Calculated properties

r2SCAN+rVV10 predicts that AgFeMo2O8 (space group P2/c) has a modulus of rigidity of 42 GPa and a Young's modulus of 112 GPa.
DFT (r2SCAN) gives Au3Cu7 (space group No. 12) a calculated band gap E_g of 0.00 eV.
r2SCAN+rVV10 gives CsCl-type HgCa(2 1 1) a surface energy of 0.90 J/m^2.
vdW-DF-cx predicts that Sn2Bi2Te5 (space group No. 164) has a crystallographic density D_x of 7.27 g/cc and an energy relative to the most stable decomposition products of 0 meV per atom.